DFT results

Task: estimate the r2SCAN on HSE06 geometries result for S<sub>O</sub>–N<sub>O</sub> in wurtzite zinc monoxide (charge +2, spin 1/2, about C1 symmetry, nucleus: Zn with 3 O at 1.95 to 1.97 Å and 1 N at 2.05 Å, 2.05 Å from the atom with the most spin).
Answer: quadrupole coupling eQVzz/h of ⁶⁷Zn 14.6 MHz and net spin on the atom (in its Voronoi cell) 0.007 electrons

Task: estimate the r2SCAN on HSE06 geometries result for the Zn<sub>Sn</sub> defect in rutile tin(IV) oxide (charge 0, spin 1, about C2v symmetry, nucleus: Zn with 4 O at 1.98 to 2.08 Å, part of the defect, 2.32 Å from the atom with the most spin) (remark: a lower, rearranged state exists).
Answer: quadrupole coupling eQVzz/h of ⁶⁷Zn 17.5 MHz and net spin on the atom (in its Voronoi cell) -0.007 electrons

Task: estimate the r2SCAN on HSE06 geometries result for the Zn<sub>Ti</sub> defect in anatase titanium(IV) oxide (I4<sub>1</sub>/amd) (charge -1, spin 1/2, about C2v symmetry, nucleus: Zn with 6 O at 2.01 to 2.21 Å, part of the defect, 2.21 Å from the atom with the most spin) (remark: this charge is never the stable one).
Answer: quadrupole coupling eQVzz/h of ⁶⁷Zn 11.2 MHz and net spin on the atom (in its Voronoi cell) 0.002 electrons

Task: estimate the HSE result for Fe on Ga's site next to Zn on Ga's site in β-Ga2O3 (C2/m) (charge +1, spin 3/2, on the Ga site with 4 O at a mean 1.84 Å and the Ga site with 6 O at a mean 2.00 Å, about C1 symmetry, nucleus: Zn with 4 O at 1.88 to 2.07 Å, part of the defect, 3.43 Å from the atom with the most spin) (remark: the ground state is unsure).
Answer: quadrupole coupling eQVzz/h of ⁶⁷Zn 31.6 MHz, field-gradient asymmetry η 0.17, net spin on the atom (in its Voronoi cell) 0.007 electrons, net p spin on the atom (in its PAW sphere) 0.001 electrons and net d spin on the atom (in its PAW sphere) 0.006 electrons

Q: What does HSE give for Zn on Ge's site in rutile GeO2 (P42/mnm) (charge 0, spin 1, about Cs symmetry, nucleus: Zn with 6 O at 1.94 to 2.09 Å, part of the defect, 2.09 Å from the atom with the most spin)?
A: The quadrupole coupling eQVzz/h of ⁶⁷Zn is 36.3 MHz, the field-gradient asymmetry η is 0.05, the net spin on the atom (in its Voronoi cell) is 0.164 electrons, the net s spin on the atom (in its PAW sphere) is -0.016 electrons, the net p spin on the atom (in its PAW sphere) is -0.019 electrons and the net d spin on the atom (in its PAW sphere) is 0.197 electrons.